| Formula | Symmetry | Functional | Energy of formation [eV per atom] |
|---|---|---|---|
| S2 Sc6 Zn1 | P6̄2m, No. 189 | r2SCAN | -0.85 |